HSE06 predicts that cubic CoThSb [F$\bar{4}$3m, #216] has a calculated E$_{g}$ of 1.14 eV. HSE06 gives orthorhombic Fe$_{2}$SrO$_{4}$ [Cmc2$_{1}$, #36] a calculated E$_{g}$ of 4.60 eV. r2SCAN+rVV10 predicts that trigonal PoSe$_{3}$ (0001) [P$\bar{3}$m1, #164] has a surface energy of 0.17 J m-2. r2SCAN+rVV10 gives cubic Y$_{4}$SbTe$_{3}$ [Pm$\bar{3}$m, #221] a majority-minus-minority spin polarisation of the current of 0.00 %, an rms group velocity of electrons at the Fermi energy of 7.58 10⁵ m/s, a minimum plasma frequency over all directions of 4.97 eV, a resistivity scaling figure of merit ρ$_{0}$ × λ of 15.6 10⁻¹⁶ Ω m², a ρλ along the best axis of 15.6 10⁻¹⁶ Ω m² and a resistivity–mean free path product along the least favorable axis of 15.6 10⁻¹⁶ Ω m². r2SCAN+U predicts that the (001) surface of LiFe2GaRh2O8 [P43212] has a surface energy of 1.55 J m-2. r2SCAN+U gives orthorhombic V$_{3}$Ir$_{2}$CrO$_{12}$ [Cmm2, #35] a crystallographic density D$_{x}$ of 7.11 g/cm^3, a formation energy with respect to competing phases of 42 meV atom⁻¹ and a DOS at E$_{F}$ of 0.15 per eV per atom. r2SCAN gives tetragonal Os$_{8}$WTaHf$_{2}$Sc$_{4}$ [P4/mmm, #123] a r2SCAN square-wire resistivity ρ (w = 8 nm, T = 300 K) of 34.5 μΩ-cm. MPB, on r2SCAN with the gap of HSE06 predicts that monoclinic Be$_{2}$Si$_{3}$CN$_{4}$ [C2, #5] has a shortest wavelength with anomalous dispersion in a waveguide of 492 nm. Boltzmann equation in the hybrid HSE06 predicts that hexagonal VSe [P6$_{3}$/mmc, #194] (temperature: 300) has a phonon ⟨Γ/ω⟩ at 300 K (HSE06, BTE) of 0.59 % and a HSE06 BTE fraction of phonon thermal conductivity arising from intermode tunneling at 300 K of 0.74 %. HSE06+D3 gives (S12)(CO2) [R-3m] a net spin moment of 0.00 μ_B/atom. r2SCAN+rVV10 predicts that orthorhombic AlNaTe$_{2}$ (010) [Ibam, #72] has a surface energy of 0.27 J m-2. HSE06 predicts that monoclinic Ga$_{6}$CdAgTe$_{10}$ [C2, #5] has a calculated E$_{g}$ of 1.71 eV. Boltzmann transport with scattering in proportion to the density of states (r2SCAN's bands fitted to HSE06's, with spin-orbit coupling) gives monoclinic HfTeS [C2/m, #12] a thermoelectric power for 10²⁰ electrons/cm³ at 300 K assuming a relaxation time inversely proportional to the density of states of -167 uV/K and a thermopower at p = 10²⁰ cm⁻³ and T = 300 K with a scattering rate proportional to the density of states of 57 uV/K. r2SCAN+rVV10 predicts that orthorhombic PdCaO$_{3}$ [Cmcm, #63] has a K$_{0}$ of 168 GPa. r2SCAN+U gives trigonal V$_{4}$Ta$_{2}$O$_{9}$ [P321, #150] an enthalpy of formation of -2.67 eV atom⁻¹. r2SCAN, from the Fermi surface gives rhombohedral ordered Mg$_{0.25}$Zn$_{0.75}$Au [R$\bar{3}$m, #166] an average plasma frequency of 8.47 eV. r2SCAN gives trigonal Zr$_{2}$NTe$_{2}$ [P$\bar{3}$m1, #164] a net spin moment of 0.00 μ_B/atom. r2SCAN predicts that Ti6Sn7O26 [C2/c] has a V/N of 11.3 A^3/atom. r2SCAN predicts that K2Zn3Sn2Sb6 [I-43m] has a V/N of 29.8 A^3/atom. HSE06, intrinsic part, bands filled at 300 K gives trigonal Bi$_{6}$PoTe$_{2}$ [P$\bar{3}$m1, #164] a HSE06 SHC of 695 ħ/e S/cm and a HSE06 spin Hall conductivity with spin polarization parallel to the spin current of 219 ħ/e S/cm. r2SCAN gives the (11-21) surface of Mg2SiO4 [P-3m1] a surface energy of 1.45 J m-2. r2SCAN predicts that orthorhombic Re$_{2}$W$_{2}$PbO$_{12}$ (100) [Fmmm, #69] has a surface energy of 0.77 J m-2. r2SCAN+U gives tetragonal NiMg$_{4}$O$_{5}$ [I4/mmm, #139] a crystallographic density D$_{x}$ of 4.23 g/cm^3 and a formation energy with respect to competing phases of 5 meV atom⁻¹. r2SCAN predicts that La4NiI3 [P-6m2] has an enthalpy of formation of -0.98 eV atom⁻¹.